| compound | space group | case | method | remark | result |
|---|---|---|---|---|---|
| MgHg2Zn3Te6 | Pmm2 | at 4 GPa | GLLB-SC | - | electron effective mass m* 0.09 m_e |
| Au3Mg4 | Immm | on the lattice of Au3Ag4 | r2SCAN | - | electronic DOS in a window of about ±0.2 eV centered on the Fermi energy 0.279 states/eV per atom |
| SrCa2Sn4 | Immm | - | r2SCAN | without LO-TO splitting | top zone-centre optical mode 189 1/cm |
| Co2FeNiPd | P-1 | P-1 order with 80% unlike pairs | PBEsol | - | lattice constant a 4.360 Å; cell parameter along the b axis 5.052 Å; lattice constant c 5.693 Å; density ρ 9.804 g/cm³; average nearest-neighbor distance ⟨dNN⟩ 2.454 Å |
| AsB4N2P | Pmm2 | - | rev-vdW-DF2 | - | electronic DOS in a window of about ±0.2 eV centered on the Fermi energy 0.032 states/eV per atom |
| BrIrSe | Pmmn | at 2 GPa | BEEF-vdW | - | calculated band gap 0.00 eV |
| C2Ga2MnV3 | P-3m1 | P-3m1 order with 17% unlike pairs | optB88-vdW | doubtful: it includes the strain energy of another functional's geometry | E − E(P3m1 ordering) 0.265 meV per atom |
| Br2CaH4O2 | C2/m | - | HSE06 | - | calculated band gap 6.17 eV |
| AuBaGaZn2 | I4mm | - | r2SCAN | - | density ρ 7.998 g/cm³; average nearest-neighbor distance ⟨dNN⟩ 2.781 Å; lattice constant a 4.581 Å; lattice constant c 10.58 Å; average distance from the Ga site to its 5 nearest neighbors 2.609 Å |
| Pt8S7Se | P1 | -1.6% uniaxial strain along [010] | GFN1-xTB (tight binding) | - | E_strain 0.576 meV per atom; uniaxial stress σ (positive in tension) -0.606 GPa |
| CoNiTaTi | F-43m | - | LDA | doubtful | cell volume per atom 13.1 Å^3/atom |
| Co3Ir | Imm2 | -1.6% biaxial strain in the (001) plane | PBEsol | - | cell volume per atom 11.2 Å^3/atom |